Computed values

MgCl2 (10-14) surface, reaction Mg(NH2)* + Cl* → Mg vacancy + MgCl(NH2)(g) at a top Mg atom (originally bonded to 5 Cl), 1.56 nm² supercell by HSE06-D3(BJ)//r2SCAN+rVV10 (remark: not checked against measurements) => ΔE_des of the etch product 3.97 eV
fluorinated monoclinic ZrO2(-111), with 18.0 F per nm², reaction Zr(Me2amd)2* + 2 F* → Zr vacancy + ZrF2(Me2amd)2(g) (Me2amd = N,N'-dimethylacetamidinate) at a top Zr atom (originally bonded to already come out onto the surface, 6.4 Å from its site, and has 6 F), in a rebuilt form of the surface, 1.33 nm² cell by rev-vdW-DF2//r2SCAN+rVV10 (remark: not checked against measurements; includes a rearrangement of the surface; the surface has many rebuilt forms, and lower ones may exist; the surface is metastable, as it has a lower form) => ΔE_des of the etch product 3.07 eV
LaF3 (0001) surface, reaction La(C2H5)* + 2 F* → La vacancy + LaF2(C2H5)(g) at a top La atom (originally bonded to 9 F), 1.33 nm² supercell by r2SCAN+rVV10 (remark: not checked against measurements) => ΔE_des of the etch product 6.08 eV
YF3(010), reaction Y(acac)* + 2 F* → Y vacancy + YF2(acac)(g) at a top Y atom (originally bonded to 8 F), 1.66 nm² cell by HSE06-D3(BJ)//r2SCAN+rVV10 (remark: not checked against measurements) => ΔE_des of the etch product 5.28 eV
wurtzite-type ZnO(10-10), clean surface, reaction ZnCl2(py)2* + 2 H* (on O) → Zn vacancy holding 2 H + ZnCl2(py)2(g) (py = pyridine) at a top Zn atom (originally bonded to 3 O), 1.34 nm² supercell by HSE06-D3(BJ)//r2SCAN+rVV10 (remark: not checked against measurements; a state may be metastable) => ΔE_des of the etch product 3.34 eV
Ru(0001) with an adatom, reaction Ru(hfac)* → Ru(hfac)(g) at the added Ru atom (originally bonded to 3 Ru), 1.57 nm² supercell by r2SCAN+rVV10 (remark: not checked against measurements; another spin state is close in energy; its electronic state is in doubt) => ΔE_des of the etch product 5.30 eV
CoCl2 (10-14) surface, reaction Co(THF)2* + 2 Cl* → Co vacancy + CoCl2(THF)2(g) at a top Co atom (originally bonded to 5 Cl), 1.49 nm² supercell by HSE06-D3(BJ)//r2SCAN+rVV10 (remark: not checked against measurements) => ΔE_des of the etch product 2.26 eV
bare β-Ga2O3(010), reaction GaCl3(NH3)* + 3 H* (on O) → Ga vacancy holding 3 H + GaCl3(NH3)(g) at a top Ga atom (originally bonded to 3 O), 1.37 nm² cell by r2SCAN+rVV10 (remark: not checked against measurements; a state may be metastable; the surface is metastable, as it has a lower form) => ΔE_des of the etch product 3.16 eV
β-ZrF4 (-111) facet, reaction Zr(py)2* + 4 F* → Zr vacancy + ZrF4(py)2(g) (py = pyridine) at a top Zr atom (originally bonded to 6 F), 1.80 nm² supercell by rev-vdW-DF2//r2SCAN+rVV10 (remark: not checked against measurements; a state may be metastable) => ΔE_des of the etch product 2.13 eV
amorphous form of HfF4, reaction HfCl2* + 2 F* → Hf vacancy + HfF2Cl2(g) at a top Hf atom (originally bonded to 6 F), 1.39 nm² supercell by RPBE//r2SCAN+rVV10 (remark: not checked against measurements; one site of one small amorphous model) => ΔE_des of the etch product 0.40 eV
am-Al2O3 with 7.2 F per nm² of surface, reaction Al(NMe2)3* → Al vacancy + Al(NMe2)3(g) at a top Al atom (originally bonded to 2 O and 2 F), 1.11 nm² supercell by RPBE//r2SCAN+rVV10 (remark: not checked against measurements; a state may be metastable; one patch of a glass that a learned potential made; the surface is metastable, as it has a lower form) => ΔE_des of the etch product 0.72 eV
sixfold-coordinated site on ScF3(100), reaction Sc(acac)3* → Sc vacancy + Sc(acac)3(g) at a top Sc atom (originally bonded to 6 F), 1.62 nm² supercell by HSE06-D3(BJ)//r2SCAN+rVV10 (remark: not checked against measurements; a state may be metastable; crowded by its periodic images; includes a rearrangement of the surface; the vacancy's form may be peculiar to r2SCAN+rVV10) => ΔE_des of the etch product 3.35 eV